Computed values

Task: estimate the PBEsol result for monoclinic CdZn₃O₄ in No. 8.
Answer: bulk modulus K 130 GPa

Q: What does PBEsol give for Mg3ZnSe3Te in Pmm2 (on the lattice of Cd3ZnSe3Te)?
A: The bulk modulus K is 39 GPa.

Task: estimate the PBEsol result for monoclinic ScGaInAlN₄ in No. 6.
Answer: bulk modulus K 165 GPa

Q: What does SevenNet-l3i5 (machine-learned potential) give for VMoCr2C2 in Pm?
A: The bulk modulus K is 247 GPa.

Q: What does AM05 give for Heusler TiCu₂Al?
A: The bulk modulus K is 147 GPa.

Task: estimate the PET-OMat-S (machine-learned potential) result for Hg6S2SeTe3 in P3m1.
Answer: bulk modulus K 38 GPa

Task: estimate the MACE-MPA-0 (machine-learned potential) result for trigonal K₂LiCrH₆ in No. 164.
Answer: bulk modulus K 15 GPa

Task: estimate the PET-OMat-S (machine-learned potential) result for hexagonal BaSrSi₄ in No. 191.
Answer: bulk modulus K 52 GPa

Q: What does PBEsol give for tetragonal BaPtN in No. 131?
A: The bulk modulus K is 105 GPa.

Q: What does r2SCAN+D3(BJ) give for GaSCl in R3m (on the lattice of AlSCl)?
A: The bulk modulus K is 32 GPa.

Task: estimate the PET-MAD-S 1.6+D3(BJ) (machine-learned potential) result for GaVO4 in I41/amd.
Answer: bulk modulus K 198 GPa

Task: estimate the r2SCAN result for tetragonal Rb₂Cd₂SbBi in No. 99 (on the lattice of Rb2Cd2AsBi).
Answer: bulk modulus K 32 GPa

Q: What does PBEsol give for hexagonal CsAcS₂ in No. 194?
A: The bulk modulus K is 37 GPa.

Task: estimate the r2SCAN result for cubic Cs₂BiF₆ in No. 225.
Answer: bulk modulus K 14 GPa

Task: estimate the PET-OMat-S (machine-learned potential) result for cubic Ir₇Sb in No. 225.
Answer: bulk modulus K 298 GPa

Q: What does PET-OMAD-S (machine-learned potential) give for Cu3NbTe4 in I-42m?
A: The bulk modulus K is 61 GPa.

Task: estimate the PET-MAD-S 1.6 (machine-learned potential) result for trigonal AlIn₅P₆ in No. 157.
Answer: bulk modulus K 67 GPa

Q: What does r2SCAN give for tetragonal Ba₂BiH in No. 129?
A: The bulk modulus K is 30 GPa.

Q: What does r2SCAN give for rhombohedral LuGaF₆ in No. 148?
A: The bulk modulus K is 19 GPa.

Q: What does PET-OMat-S (machine-learned potential) give for tetragonal Ta₃W₄ in No. 139?
A: The bulk modulus K is 245 GPa.

Q: What does MACE-MPA-0 (machine-learned potential) give for RuCoPbO6 in P-31c?
A: The bulk modulus K is 83 GPa.

Task: estimate the SevenNet-l3i5 (machine-learned potential) result for HfCuSi2 in P4/nmm.
Answer: bulk modulus K 144 GPa

Q: What does PBEsol give for tetragonal In₂GaPAs₂ in No. 119?
A: The bulk modulus K is 63 GPa.

Q: What does PET-OMat-S (machine-learned potential) give for monoclinic Ge₅Se₇ in No. 12 (remark: doubtful: it relaxed to a cell whose proportions differ from the given one's by over 8%)?
A: The bulk modulus K is 21 GPa.

Task: estimate the CHGNet 0.3.0 (machine-learned potential) result for MgMoF6 in P-31c.
Answer: bulk modulus K 25 GPa

Q: What does PET-OMat-S (machine-learned potential) give for CdZr3C2 in P63/mmc?
A: The bulk modulus K is 118 GPa.

Q: What does PBEsol give for trigonal InGa₂Al₃N₆ in No. 156?
A: The bulk modulus K is 183 GPa.

Q: What does PET-OMat-S (machine-learned potential) give for rhombohedral NaIBr₂ in No. 166?
A: The bulk modulus K is 11 GPa.

Q: What does PBEsol give for orthorhombic Hf₄IrZn₃ in No. 47?
A: The bulk modulus K is 143 GPa.

Q: What does MACE-MPA-0 (machine-learned potential) give for orthorhombic CuAgSb₂O₄ in No. 31 (remark: doubtful: it relaxed to a cell whose proportions differ from the given one's by over 8%)?
A: The bulk modulus K is 50 GPa.

Task: estimate the GFN1-xTB (tight binding) result for In4NP2As in P3m1.
Answer: bulk modulus K 60 GPa

Task: estimate the PBEsol result for tetragonal Zr₂Co₃NiSi₄ in No. 115.
Answer: bulk modulus K 190 GPa